Computed values

Task: estimate the r2SCAN result for a neutral Sb vacancy in Rb4Au2SbBi (Amm2) (32-atom cell).
Answer: maximum local spin moment 0.044 μB